Calculated properties

Crystal & Space group & Case & Theory & Remark & Conduction-band effective mass [m_e] \\
\hline
InAl2B2Sb4P & Imm2 & on the lattice of InAl2B2Sb4As & LAK & doubtful & 0.22 \\